| compound | symmetry | system | theory | remark | result |
|---|---|---|---|---|---|
| mercurous azide | P21/c | at 2 GPa | HSE06+D3 | doubtful: two programs disagree under rev-vdW-DF2 | calculated band gap 3.18 eV |
| C3H12AlN | R3m | +3.6% biaxial strain in the (11-20) plane | v2-sregTM | - | effective mass of electrons 1.59 mₑ |
| Ta3Co4Ge2Si2 | Immm | - | HSE06 | - | volume 13.0 Å³/atom |
| ScIr2Ga4 | R-3m | - | optPBE-vdW | - | volume 16.7 Å³/atom |